Computed values

r²SCAN gives MnNbMo₆S₁₆ in P6̄m2, hexagonal a density of 4.56 g/cc, a formation energy with respect to competing phases of 74 meV per atom, a cohesive energy of 4.69 eV per atom and a DOS at E_F of 0.33 per eV per atom.
GGA-PBEsol gives Fe₇Co₃Al₁₀ in P2/m, monoclinic a modulus of rigidity of 114 GPa and a Young's modulus of 286 GPa.
r²SCAN+rVV10 gives SrRh₂Se₄ in Pnma, orthorhombic a cell volume per atom of 20.8 Å^3/atom.
a test of r²SCAN+U's magnetic order (no splitting calculated) gives Ba₈V₇O₂₂ in C2/m, monoclinic (remark: not an altermagnet) an average altermagnetic spin splitting (HSE06) of 0.000 eV.